- reaction MoH2(EtCp)2* → MoH(EtCp)2* + H* on Mo(110) precovered with 9.1 H per nm², 1.75 nm² cell: r2SCAN+rVV10//rev-vdW-DF2 (remark: the same calculation in rev-vdW-DF2 missed its lab check on clean surfaces' barriers) energy of the transition state relative to the gas-phase reactant -4.60 eV, energy of the transition state less that on the clean surface, both relative to the gas 0.45 eV
- AlSb (aluminium antimonide) (F-43m), C_Sb at the Sb core of the 30° Shockley partial dislocation, Burgers vector 1/6⟨112⟩, line along ⟨110⟩, glide plane (111), core structure: glide set, with its core atoms paired along the line, one defect per 17.5 Å of line: HSE06 on r2SCAN geometries (remark: the same calculation in r2SCAN missed its lab check in Si; includes the potential of a charged line, which depends on the cell) binding energy to the dislocation (positive if they attract, charge -1) 0.75 eV
- SiH4 on the Si-terminated (110) surface of Mo3Si precovered with 8.9 Cl/nm², 1.35 nm² cell: r2SCAN+rVV10//rev-vdW-DF2 (remark: the same calculation in rev-vdW-DF2 missed its lab check on clean surfaces; it binds differently on the clean surface) change in adsorption energy from the clean surface (positive if weaker) 1.27 eV
- In2O3 (amorphous), In atom (neighbours O at 2.10, 2.11, 2.12 and 2.16 Å; H at 1.99 Å; nearest metal In at 3.09 Å; 1.99 Å from the defect) at an O vacancy holding two H (charge 0; as two H on metals; the missing O was bonded to 4 In; nearest metals In at 2.0 Å, In at 2.2 Å, In at 2.3 Å, In at 2.4 Å and In at 3.3 Å): r2SCAN meta-GGA (remark: such values missed their lab check, which had only other elements; a learned potential made the glass) quadrupole coupling C_Q of ¹¹⁵In -151 MHz, field-gradient asymmetry η 0.10
- bare hexagonal La2O3(0001), reaction La(CH3COO)2* + CH3COOH(g) → La(CH3COO)3* + H* (on O) at a top La atom (originally bonded to 6 O), 1.20 nm² cell: HSE06-D3(BJ)//r2SCAN+rVV10 (remark: not checked against measurements; a state may be metastable) reaction energy of the ligand's uptake -2.31 eV
- non-crystalline In–Ga–Zn oxide with [In]:[Ga]:[Zn] = 5:1:3, O atom (bonded to 2 In and 2 Zn; 3.14 Å from the defect) at an O vacancy (charge 0; the missing O was bonded to 2 In and 2 Zn; nearest metals Zn at 1.6 Å, Zn at 1.7 Å, In at 2.0 Å, In at 2.3 Å and Ga at 3.3 Å): r2SCAN meta-GGA (remark: such values missed their lab check; a learned potential made the glass; the structure isn't a minimum in HSE06) quadrupole coupling C_Q of ¹⁷O 2.30 MHz, field-gradient asymmetry η 0.26
- the reaction Ti(CH3)Cl3* + SiI3* → Ti(CH3)Cl2* + SiClI3* on Si/Ti-terminated Ti5Si3(0001): harmonic transition-state theory on RPBE//rev-vdW-DF2 (remark: the program warned about an electronic state; an adsorbed state has a lower form, perhaps behind a barrier; a pose with a barely broken bond is lower; only an estimate, as no saddle converged) log10 of the backward rate constant in s⁻¹ (300 °C, per site at unit coverages) 5.9
- non-crystalline In–Ga–Zn oxide with [In]:[Ga]:[Zn] = 1:3:6, O atom (of a hydroxyl; neighbours Zn at 1.96 Å (which has 3 O), In at 2.12 Å (6 O); H at 0.984 Å; 0.98 Å from the defect) at interstitial H (charge -1; as a hydroxyl; nearest metals Zn at 2.3 Å, Zn at 2.3 Å, Zn at 2.6 Å, Zn at 2.7 Å and In at 2.8 Å): HSE06 on r2SCAN geometries (remark: such values missed their lab check; a learned potential made the glass; metals trap two of the electrons, and in HSE06 such forms are almost never as stable as charge +1; the sign means little, as η is near 1) quadrupole coupling C_Q of ¹⁷O 5.34 MHz, field-gradient asymmetry η 0.86
- Si (elemental silicon) (Fd-3m), Ti on an interstitial site at the Shockley partial with a 90° angle between Burgers vector and dislocation line, Burgers vector 1/6⟨112⟩, line along ⟨110⟩, glide plane (111), core structure: glide set, with the single-period reconstruction, one defect per 15.4 Å of line: HSE06 on r2SCAN geometries (remark: not checked against measurements) most stable charge state (at the core, Fermi level at mid-gap) 1 e, most stable charge state (in the bulk, Fermi level at mid-gap) 1 e, transition level above the bulk valence band (+2/+1, at the core) 0.24 eV, transition level above the bulk valence band (+1/0, at the core) 0.80 eV, transition level above the bulk valence band (+2/+1, in the bulk) 0.14 eV, transition level above the bulk valence band (+1/0, in the bulk) 1.07 eV
- non-crystalline In–Ga–Zn oxide with [In]:[Ga]:[Zn] = 3:2:1, In atom (bonded to 5 O; 2.55 Å from the defect) at an O vacancy holding one H (charge +1; as H on metal; the missing O was bonded to 1 In and 2 Ga; nearest metals Ga at 1.7 Å, Ga at 2.1 Å, In at 2.5 Å, Ga at 3.0 Å and Zn at 3.6 Å): HSE06 on r2SCAN geometries (remark: such values missed their lab check, which had only other elements; a learned potential made the glass) quadrupole coupling C_Q of ¹¹⁵In 141 MHz
- hydroxylated monoclinic (-111) HfO2 with surface densities of 2.3 × 10¹⁴ cm⁻² terminal OH, 2.3 × 10¹⁴ cm⁻² bridging OH and 2.3 × 10¹⁴ cm⁻² H2O, C atom (bonded to H and 2 C; one of 5 alike) of intact adsorbed aniline, coverage 0.76 per nm²: PBEsol ΔSCF on r2SCAN+rVV10 geometries (remark: its lab check passed, but had no case like this) core-level C 1s binding energy (from the vacuum level of the adsorbate-free surface, calibrated to one measured line) 289.88 eV
- GaN (wurtzite), Be content 25% and Zr content 25% of cation sites, stress-free, one quasi-random Ga24Be12Zr12N48 cell, uniform polarization reversal through the layered hexagonal structure: HSE06 on r2SCAN+rVV10 geometries calculated band gap (at the transition state) 1.96 eV
- the reaction Rh(EtCp)(chd)* → Rh(cyclo[C(CHCH3)CHCHCHCH])(chd)* + H* on Rh(111) precovered with 7.6 CO per nm², 1.57 nm² cell, chd: 1,3-cyclohexadiene: harmonic transition-state theory on RPBE//rev-vdW-DF2 (remark: may be too fast, as any rise to the separated fragments isn't counted; the reactant is unbound in this method, so this means little) log10 of the forward rate constant in s⁻¹ (200 °C) 6.7, log10 of the forward rate constant in s⁻¹ (300 °C) 7.7, log10 of the forward rate constant in s⁻¹ (400 °C) 8.5
- a-SiO2 with 4.1 OH/nm², reaction O-H* + O-Fe(iPr-amd)* → (O)2Fe* + HiPr-amd (later ligand exchange; following O-H* + Fe(iPr-amd)2 → O-Fe(iPr-amd)* + HiPr-amd; the grafted Fe is bonded to one O of the surface; iPr-amd = N,N'-diisopropylacetamidinato), 1.45 nm² cell: ωB97M-V//r2SCAN+rVV10 (remark: not checked against measurements; one patch of a glass that a learned potential made) reaction energy (to the separated products, at the best site found) 1.16 eV
- theta-aluminum(III) oxide, aluminum vacancy defect paired with a hydrogen interstitial defect, charge -1, spin 1/2, on the Al site with 4 O at a mean 1.77 Å, about Cs symmetry, nucleus: Al with 4 O at 1.73 to 1.79 Å, 3.19 Å from the atom with the most spin: HSE06 hybrid DFT (remark: the isotropic part lacks core polarization) isotropic ²⁷Al hyperfine coupling a -0.43 MHz, axial ²⁷Al hyperfine coupling b (A∥ = a + 2b) 0.60 MHz
- clean rutile TiO2(110) surface after O → 2 Br exchange at 5.2 O sites per nm², reaction O(surface) + 2 HBr(g) → 2 Br(surface) + H2O(g), 1.15 nm² cell: RPA@PBEsol//r2SCAN+rVV10 (remark: not checked against measurements; a rebuilt layer, which a real surface needn't reach; sensitive to the slab's thickness) mean reaction energy (from zero up to this coverage) -0.45 eV